First-principles data

formula & symmetry & theory & volume [Å³/atom] \\
\hline
Sn3NbTe5 & P3 & r2SCAN+rVV10 & 31.6 \\